DFT results

1. MoSb2O8 in P21: r2SCAN elastic shear modulus 78 GPa, modulus of elasticity in tension 187 GPa
2. Mn2FeAl in Imm2, (110) surface: r2SCAN specific surface energy 2.16 J m⁻²
3. Zn3HgTe4 in P-43m: r2SCAN+rVV10 volume per atom 29.7 Å^3/atom
4. InSeF in C2/m, (100) surface: r2SCAN+rVV10 ionisation energy 6.24 eV
5. OsMoB2 in P-6m2: r2SCAN mass per unit volume 11.87 g/cm^3, cohesive energy per atom 6.71 eV per atom, density of states at the Fermi level 0.258 per eV per atom
6. TaTiAgSrO6 in R3: DD-r2SCANH with spin-orbit coupling offset of the lowest direct gap above the band gap computed with DD-r²SCANH 0.11 eV
7. Rb2Zn2O3 in P21/c: HSE06 magnetic moment per atom 0.00 μB/atom
8. Sr5CaSi2O10 in P4cc, (102) surface: r2SCAN (remark: on the first side of (102), next to O and Sr) E_a(H2* dissociation, r2SCAN) 0.08 eV, transition-state energy E_TS for dissociative adsorption of H2 (r²SCAN) -0.12 eV
9. Hg2Rh4Sc3H in I4/mmm: r2SCAN volume per atom 16.0 Å^3/atom
10. Na3Cd2SbO6 in Fddd: HISS HISS-predicted energy gap 3.94 eV, calculated difference between the lowest direct and fundamental band gaps (E_dir − E_g) in HISS 0.23 eV
11. ThZr5C3N3 in P21/m: r2SCAN magnetic moment per atom 0.00 μB/atom
12. RbGa3Te4 in Pbam: r2SCAN+rVV10 elastic shear modulus 11 GPa, modulus of elasticity in tension 29 GPa